Q: What does DFT-HSE06 give for hexagonal Na₃Sr₃Sb₂Bi (101̄0) [#189] (t_film = 14.2 Å)?
A: The calculated direct band gap is 0.832 eV.